r2SCAN + spin-orbit coupling + Boltzmann transport with a constant mean free path predicts that C14 Laves phase CsNa2 (P63/mmc) (r2SCAN structure) (remark: the same calculation in r2SCAN missed its lab check) has an ordinary Hall effect (OHE) coefficient in a weak a-axis magnetic field at 295 K (negative for electrons) of -8.47 ×10⁻¹⁰ m³/C, an ordinary part of the weak-field Hall coefficient at 295 K for H//c (R$_H$ < 0 if electron-like) of 0.374 ×10⁻¹⁰ m³/C and an ordinary ⟨R$_H$⟩ (295 K, B → 0, orientation average) of -5.52 ×10⁻¹⁰ m³/C.